Simulation summary

crystal; symmetry; system; functional; remark; result
CaMg2Sb2; P-3m1; holes; r²SCAN with spin–orbit coupling; The undoped crystal's own electrons and holes change the coefficient by 10 μV/K or more up to 10¹⁸ per cm³ at 900 K, and the second set's often at heavier doping and lower temperature too. Those values hang on the gap, and on giving electrons and holes the same relaxation time. r2SCAN usually makes a gap too narrow. HSE06 gives these bands a gap of 1.14 eV; highest power factor over relaxation time (with a coefficient of at least 100 microvolt per K, 300 K) 3.2 ×10¹⁰ W/(m K² s)
AgTaTeO₆; P3̄1c, No. 163; T = 300 K; r2SCAN; -; "cubic forces at classical thermal displacements percent of harmonic 14; four phonon percent of heat carrying phonons scattering 16; tunnelling percent of conductivity 10"
InAlP2; P-4m2; at 300 K; r2SCAN; -; "lattice thermal conductivity (a) 42 W/(m K); lattice thermal conductivity (b) 42 W/(m K); lattice thermal conductivity (c) 28 W/(m K)"
Cu6TaVS8; P-4m2; electrons; r²SCAN with spin–orbit coupling; The undoped crystal's own electrons and holes change the coefficient by 10 μV/K or more up to 10¹⁸ per cm³ at 900 K, and the second set's often at heavier doping and lower temperature too. Those values hang on the gap, and on giving electrons and holes the same relaxation time. r2SCAN usually makes a gap too narrow. HSE06 gives these bands a gap of 2.14 eV; "highest power factor over relaxation time (300 K) 7.6 ×10¹⁰ W/(m K² s); highest power factor over relaxation time (600 K) 12 ×10¹⁰ W/(m K² s); highest power factor over relaxation time (900 K) 12 ×10¹⁰ W/(m K² s)"
Ca₂GaTaO₆; P2₁/c, No. 14; T = 300 K; r2SCAN; -; "lattice thermal conductivity within one 100 nm grain (a) 4.2 W/(m K); lattice thermal conductivity within one 100 nm grain (b) 4.0 W/(m K); lattice thermal conductivity within one 100 nm grain (c) 4.2 W/(m K)"
SrCu₂GeS₄; P3₂21, No. 154; -; r²SCAN with spin–orbit coupling; -; undoped carriers of each sign (900 K) 1.5e+16 per cm³
ordered Mg₀.₂₅Zn₀.₇₅Se; P4̄3m, No. 215; -; r2SCAN; -; static permittivity 8.8
Mg₃BiSb; P3m1, No. 156; -; r²SCAN and r²SCAN+rVV10; -; highest polar longitudinal frequency 250 cm-1
copper mercury iodide; P4̄2m, No. 111; -; r²SCAN+rVV10 and r²SCAN; signs depend on the cell's orientation; "piezoelectric stress coefficient (e14) -0.30 C/m²; piezoelectric stress coefficient (e36) -0.28 C/m²"
Y3InO6; R-3; -; r2SCAN; -; "rms displacement along one axis (O, 0 K) 5.5 pm; rms displacement along one axis (O, 300 K) 7.9 pm; rms displacement along one axis (Y, 0 K) 3.4 pm; rms displacement along one axis (Y, 300 K) 6.6 pm; rms displacement along one axis (In, 0 K) 3.2 pm; rms displacement along one axis (In, 300 K) 6.5 pm"
vacancy-ordered double perovskite cesium chloroplatinate; -; hole carriers; HSE06 with spin–orbit coupling; The holes are so heavy that they may hop rather than move in bands, which the calculation assumes; "highest power factor over relaxation time (300 K) 7.7 ×10¹⁰ W/(m K² s); highest power factor over relaxation time (600 K) 6.1 ×10¹⁰ W/(m K² s); highest power factor over relaxation time (900 K) 6.3 ×10¹⁰ W/(m K² s)"
beta-nickel oxalate; -; -; r²SCAN+U; -; "vibrational free energy (50 K) 117 meV/atom; vibrational free energy (100 K) 116 meV/atom; vibrational free energy (200 K) 110 meV/atom; vibrational free energy (298 K) 98 meV/atom; vibrational free energy (600 K) 34 meV/atom; vibrational free energy (1000 K) -98 meV/atom"